Calculated properties

* Ga1 Ir2 Sb1 Ta2 in No. 122: DFT (r2SCAN) vibrational free energy (50 K) 29 meV/atom, vibrational free energy (100 K) 26 meV/atom, vibrational free energy (200 K) 7 meV/atom, vibrational free energy (298 K) -23 meV/atom, vibrational free energy (600 K) -158 meV/atom, vibrational free energy (1000 K) -396 meV/atom
* Mg2SiO4 in Cmc21, holes: r2SCAN with spin–orbit coupling Seebeck coefficient at 300 K (doping 1e+18 per cm³) 721 μV/K, Seebeck coefficient at 300 K (doping 1e+19 per cm³) 523 μV/K, Seebeck coefficient at 300 K (doping 1e+20 per cm³) 327 μV/K, Seebeck coefficient at 300 K (doping 1e+21 per cm³) 145 μV/K
* P1 Ru1 Ta1 in No. 62: HSE06 with spin–orbit coupling undoped carriers of each sign (300 K) 8.1e+20 per cm³, undoped carriers of each sign (600 K) 8.8e+20 per cm³, undoped carriers of each sign (900 K) 1e+21 per cm³
* Mn1 Se3 Zn2 in No. 9, 300 K: DFT (r2SCAN) cubic forces at classical thermal displacements percent of harmonic 22, four phonon percent of heat carrying phonons scattering 16